Calculated properties

- pyrochlore lutetium pyrogermanate(110) [Fd3̄m]: DFT (r2SCAN) γ_surf 1.44 J/m²
- HfZr₂O₆(100) [Pbca]: DFT (r2SCAN) γ_surf 1.73 J/m²